First-principles data

BiAsS3 (Pnma)
functional: r2SCAN
remark: doubtful
hole mass (harmonic mean over directions): 0.427 m_e

BiSbSe3 (Pmn21)
functional: r2SCAN+D4
hole mass (harmonic mean over directions): 0.814 m_e

Sr2ZnO2I2 (I4/mmm)
functional: r2SCAN+D3(BJ)
hole mass (harmonic mean over directions): 0.740 m_e

Bi4O7 (P-1)
functional: TPSS
remark: doubtful
hole mass (harmonic mean over directions): 1.963 m_e

CuGa2S3I (P1)
functional: r2SCAN
remark: doubtful
hole mass (harmonic mean over directions): 1.188 m_e

LuInI6 (C2)
functional: PBEsol+D3
hole mass (harmonic mean over directions): 0.980 m_e

NaTaBr6 (C2/m), sheet, 2 layers
functional: r2SCAN+D3(BJ)
remark: doubtful
hole mass (harmonic mean over directions): 2.249 m_e

PdTl2Br4Cl2 (I4/mmm)
functional: mTASK
remark: doubtful
hole mass (harmonic mean over directions): 1.254 m_e

LiCaAs (P4/nmm)
functional: PBEsol
remark: doubtful
hole mass (harmonic mean over directions): 0.314 m_e

Ba3SrPo4 (Pm-3m)
functional: r2SCAN
hole mass (harmonic mean over directions): 0.331 m_e
shear modulus (Hill average): 16.83 GPa
Young's modulus (Hill average): 42.19 GPa
energy of mixing from BaPo and SrPo in the Fm-3m structure: 14.45 meV/atom
Poisson's ratio (Hill average): 0.253
longitudinal speed of sound in a polycrystal: 2.880 km/s

Sn3S4Se2 (R3), two-dimensional (2D) nanosheet, 3 monolayers
functional: rVV10
hole mass (harmonic mean over directions): 0.575 m_e

KZrO3 (C2/m)
functional: PBEsol
remark: doubtful: two programs disagree under PBEsol
hole mass (harmonic mean over directions): 2.693 m_e

Al2Se3 (P3m1), two-dimensional (2D) nanosheet, number of layers: 1
functional: rVV10
hole mass (harmonic mean over directions): 0.440 m_e

CaPb2Te3 (Immm)
functional: LDA
hole mass (harmonic mean over directions): 0.152 m_e

WMoSe2Te2 (Cm)
functional: r2SCAN-L
hole mass (harmonic mean over directions): 1.620 m_e

Sr4Nb3SbO14 (Cm)
functional: PBEsol
remark: doubtful
hole mass (harmonic mean over directions): 1.728 m_e

CaIn2Te3S (C2)
functional: GAM
hole mass (harmonic mean over directions): 0.581 m_e

SrS3 (P-421m)
functional: r2SCAN+D4
hole mass (harmonic mean over directions): 1.280 m_e

Ca2ZrO4 (Pbam)
functional: WC
hole mass (harmonic mean over directions): 1.624 m_e

KRbAsOF5 (Imm2)
functional: LDA
remark: doubtful
hole mass (harmonic mean over directions): 2.394 m_e

Y2VAsO8 (I-4)
functional: PBEsol
remark: doubtful
hole mass (harmonic mean over directions): 2.304 m_e

WSTe (Imm2)
functional: r2SCAN+D3(BJ)
hole mass (harmonic mean over directions): 1.121 m_e

Ba2Sc2Cu2TeSe5 (Amm2)
functional: PBEsol
hole mass (harmonic mean over directions): 0.351 m_e
energy of mixing from BaScCuTe3 and BaScCuSe3 in the Cmcm structure: 20.89 meV/atom

Au2BrI (P42cm)
functional: rVV10
hole mass (harmonic mean over directions): 0.586 m_e
shear modulus (Hill average): 7.07 GPa
Young's modulus (Hill average): 19.07 GPa
elastic constant C11: 28.63 GPa
elastic constant C12: 16.09 GPa

CsPdBr3 (C2/m)
functional: mBEEF
hole mass (harmonic mean over directions): 2.583 m_e

PbCO3 (R32)
functional: PBEsol
hole mass (harmonic mean over directions): 2.174 m_e

PbO (Pnma), two-dimensional (2D) nanosheet, 4 monolayers
functional: rev-vdW-DF2
hole mass (harmonic mean over directions): 2.619 m_e

K2TlInAu4I8 (P222)
functional: PBEsol
remark: doubtful: two programs disagree under PBEsol
hole mass (harmonic mean over directions): 2.322 m_e

K3InBr4 (I4/mmm)
functional: r2SCAN+D3(BJ)-ATM
hole mass (harmonic mean over directions): 0.408 m_e

SnGe2SiTe2S6 (P1)
functional: SCAN+rVV10
hole mass (harmonic mean over directions): 1.051 m_e

Ag2In2GeO6 (C2/m)
functional: r2SCAN
hole mass (harmonic mean over directions): 1.698 m_e
shear modulus (Hill average): 30.47 GPa
Young's modulus (Hill average): 82.24 GPa
Poisson's ratio (Hill average): 0.350
longitudinal speed of sound in a polycrystal: 4.558 km/s
transverse speed of sound in a polycrystal: 2.192 km/s

Lu6In2S7O5 (P1)
functional: r2SCAN
remark: doubtful
hole mass (harmonic mean over directions): 1.185 m_e